{"compound": "interstitial C near the nitrided SiO2/4H-SiC(11-20) interface", "system": "5.3 Å into the amorphous SiO2 from interface 2, bonded to 1 O + 1 Si at charge +2, bonded to 1 O + 2 Si at charge -1", "method": "r2SCAN", "remark": "one site in one model; includes a wider rearrangement of the stack; the same calculation in HSE06 missed its lab check", "U_eff = E(q+1) + E(q−1) − 2E(q) at q = +1 [eV]": 0.22, "U_eff = E(q+1) + E(q−1) − 2E(q) at q = 0 [eV]": 3.01}